rhombohedral BaCaPb2Sn2 (space group R-3m) was studied in r²SCAN, where its atomic volume equals 35.2 A^3/atom.

FePdF5 (space group C2/c) was studied in r2SCAN+U, where its atomic volume equals 13.4 A^3/atom.

Within r2SCAN+rVV10, monoclinic CuSnOF7 (space group P2_1/c) is found to have an atomic volume of 12.7 A^3/atom.

Within r²SCAN, cubic Li3NbTe4 (space group P-43m) is found to have an atomic volume of 36.5 A^3/atom.